NbPd3 (112) (I4/mmm) on top of CaMg2Sb2 (0001) (P-3m1), lattice match 3
functional: r2SCAN+rVV10
remark: this method failed a lab check: work of separation
work of separation W_sep: 1.74 J m-2

PdSe (001) (P4_2/mbc) grown on Si (100) (Fd-3m)
functional: r2SCAN+rVV10 with HSE06 band edges
ΔEv (PdSe relative to Si): -0.346 eV
ΔEc (PdSe relative to Si): -0.554 eV

P4/nmm TmOI(001) on P42/mnm SnO2(100)
functional: r2SCAN+rVV10 with HSE06 band edges
remark: 4f levels left out
ΔEv (TmOI relative to SnO2): 2.47 eV
ΔEc (TmOI relative to SnO2): 3.63 eV

ZrO2 (110) (P2_1/c) with a V (100) (Im-3m) overlayer
functional: r2SCAN+rVV10 with HSE06 band edges
remark: this method failed a lab check: a barrier's change between two metals on one substrate
n-type Schottky barrier height: 0.955 eV
p-type Schottky barrier height: 4.25 eV

CaIn2P2 (0001) (P6_3/mmc) with a TbAs (100) (Fm-3m) overlayer
functional: r2SCAN+rVV10 with HSE06 band edges
remark: this method failed a lab check: a barrier's change between two metals on one substrate; 4f levels left out
n-type Schottky barrier height: 1.06 eV
p-type Schottky barrier height: 0.0822 eV

Pt (111) (Fm-3m) on top of InOF (011) (Fddd)
functional: r2SCAN+rVV10
remark: this method failed a lab check: work of separation
work of separation W_sep: 1.06 J m-2

P63/mmc Pt2Si3(10-10) on P4/nmm SrHBr(001)
functional: r2SCAN+rVV10
remark: this method failed a lab check: work of separation
work of separation W_sep: 0.265 J m-2

BaNbO3 (110) (Pm-3m) on top of CaBr2 (010) (Pnnm)
functional: r2SCAN+rVV10
shortest interatomic distance across the interface: 2.15 Å
dipole potential step across the interface: -0.735 eV

Nb (100) (Im-3m) on top of CuGaS2 (103) (I-42d), lattice match 3
functional: r2SCAN+rVV10
shortest interatomic distance across the interface: 2.43 Å
dipole potential step across the interface: -2.04 eV

YI3 (0001) (R-3) with an YCu5 (0001) (P6/mmm) overlayer
functional: r2SCAN+rVV10 with HSE06 band edges
remark: this method failed a lab check: a barrier's change between two metals on one substrate
n-type Schottky barrier height: 0.522 eV
p-type Schottky barrier height: 2.86 eV

SiB3 (100) (Imma) on top of Xe (100) (Fm-3m), lattice match 2
functional: r2SCAN+rVV10
work of separation W_sep: 0.228 J m-2
shortest interatomic distance across the interface: 3.10 Å
dipole potential step across the interface: 1.09 eV

monolayer ZrSeS stacked on monolayer HfS2
functional: r2SCAN+rVV10
adhesion energy: 13.6 meV Å⁻²
vdW gap width: 3.33 Å
interlayer dipole step: 0.00675 eV

Hf3Pt/Al2O3
functional: r²SCAN
remark: a learned potential made the glass; this method failed a lab check: effective work function on HfO₂
metal gate effective work function: 3.80 eV

Ga2O3 (100) (C2/m) on top of Sr2In2O5 (100) (Ima2)
functional: r2SCAN+rVV10
shortest interatomic distance across the interface: 1.88 Å

In (101) (I4/mmm) on top of ThSe2 (001) (Pnma)
functional: r2SCAN+rVV10
remark: this method failed a lab check: work of separation
work of separation W_sep: 0.744 J m-2

ZnIn2Se4 (100) (I-4) with a WN (10-10) (P-6m2) overlayer
functional: r2SCAN+rVV10 with HSE06 band edges
remark: this method failed a lab check: a barrier's change between two metals on one substrate
n-type Schottky barrier height: 0.0354 eV
p-type Schottky barrier height: 1.78 eV

Fd-3m TiW(100) [bcc (100)] on Cmcm CaPtO3(001)
functional: r2SCAN+rVV10
shortest interatomic distance across the interface: 1.89 Å

HfZrO4 (001) (P-1) [baddeleyite (001)] on top of ZnS (110) (F-43m), lattice match 2
functional: r2SCAN+rVV10
work of separation W_sep: 0.801 J m-2
shortest interatomic distance across the interface: 1.94 Å
dipole potential step across the interface: -0.213 eV

Nd2O2Te (103) (I4/mmm) grown on HfS3 (001) (P2_1/m)
functional: r2SCAN+rVV10 with HSE06 band edges
remark: 4f levels left out
ΔEv (Nd2O2Te relative to HfS3): 1.73 eV
ΔEc (Nd2O2Te relative to HfS3): 1.96 eV

Bi on AlP(110)
functional: r2SCAN with HSE06 band edges
remark: this method failed a lab check: a barrier's change between two contacts on one III–V crystal; this method failed a lab check: a barrier's change between two nitrides or other such compounds on Si or Ge
n-type Schottky barrier height: 0.786 eV
p-type Schottky barrier height: 1.47 eV

Im-3m Ta(110) on Fm-3m RbF(100), fit 2
functional: r2SCAN+rVV10
shortest interatomic distance across the interface: 2.15 Å
dipole potential step across the interface: 4.87 eV

Ti (0001) (P6_3/mmc) on top of YOF (0001) (R-3m)
functional: r2SCAN+rVV10
shortest interatomic distance across the interface: 2.10 Å
dipole potential step across the interface: 2.20 eV

Al (100) (Fm-3m) on top of GeS (100) (Pnma)
functional: r2SCAN+rVV10
remark: this method failed a lab check: work of separation
work of separation W_sep: 0.577 J m-2

NbSe2 (0001) (P6_3/mmc) on top of AgAlSe2 (103) (I-42d), lattice match 2
functional: r2SCAN+rVV10
shortest interatomic distance across the interface: 2.38 Å
dipole potential step across the interface: -0.0969 eV